Computed values

A Cl atom (bonded to H, and to Si of the surface) of intact adsorbed HCl on clean β-Si3N4(10-10) surface (adsorbate coverage of 0.76 per nm²) was studied in PBEsol ΔSCF on r2SCAN+rVV10 geometries (remark: its lab check passed, but had no case like this; at best metastable, as a reacted form is lower; less sure, as electrons probably drifted into a level that the hole pulls down), where its EB(Cl 2p3/2) (adsorbate-free surface E_vac = 0, calibrated to one experimental line) equals 207.98 eV.
the aqueous conversion of [Ga(C5H10NO2S)(H2O)4]²⁺ (octahedral, singlet, ligand bound by 1 amine N and 1 carboxyl O) to [Ga(C5H10NO2S)(H2O)3]²⁺ (octahedral, singlet, ligand bound by 1 amine N, 1 carboxyl O and 1 thioether S) (balanced by liquid water; ligand, in any protonation state: L-methioninate) was studied in r2SCAN-D4/SMD//B3LYP-D4 with no outer waters (remark: not checked against measurements), where its standard Gibbs energy difference (products − reactants) at 25 °C equals 5.5 kJ mol⁻¹.